Calculations on HI(ads) → H(ads) + I(ads) over Mo(110) at 1.7 nm⁻² C6H6 precoverage (lateral cell area: 1.75 nm²) with RPBE//rev-vdW-DF2 (remark: the clean surface was searched harder than the layer; the clean surface's cell may differ in width; the clean surface's value is doubtful) yield a change in apparent activation energy relative to the clean surface, both measured from the gas phase of 0.12 eV.

Calculations on the reaction Co(acac)2* → Co(CH3C(O)CHC(CH2)O)(acac)* + H* on Co/Si-terminated CoSi(100) precovered with 1.9 acac per nm² (1.56 nm² cell, acac: acetylacetonate) with RPBE//rev-vdW-DF2 (remark: it binds differently on the clean surface) yield a change in apparent activation energy relative to the clean surface, both measured from the gas phase of 2.25 eV.

Calculations on the reaction Ru(acac)3* → Ru(acac)2* + acac* on Ru(0001) precovered with 15.7 Zn per nm² (1.59 nm² cell, acac: acetylacetonate) with optB88-vdW//rev-vdW-DF2 (remark: the same calculation in rev-vdW-DF2 missed its lab check on clean surfaces' barriers; DFT didn't follow the whole path; it binds differently on the clean surface; the clean surface's value is doubtful) yield a change in apparent activation energy relative to the clean surface, both measured from the gas phase of 2.68 eV.

Calculations on NH3* + Cl* → NH2* + HCl* over Ir(111) at an Cl precoverage of 7.8 per nm² (lateral cell area: 1.03 nm²) with r2SCAN+rVV10//rev-vdW-DF2 (remark: the same calculation in rev-vdW-DF2 missed its lab check on clean surfaces' barriers; the barrier may be too high, as the path starts above the reactants' lowest state; the layer rearranges into a higher form than its reference, and a lower one may exist; the search may have missed a lower arrangement of the layer; it binds differently on the clean surface) yield a change in apparent activation energy relative to the clean surface, both measured from the gas phase of 0.69 eV.

Calculations on (CH3)2NNH2* → CH3N(CH2)NH2* + H* on Rh(111) with 2.5 nm⁻² of preadsorbed N,N'-dimethylacetamidinate (1.57 nm² cell, Me-amd: N,N'-dimethylacetamidinate) with RPBE//rev-vdW-DF2 (remark: the clean surface's cell may differ in width) yield a change in apparent activation energy relative to the clean surface, both measured from the gas phase of 1.30 eV.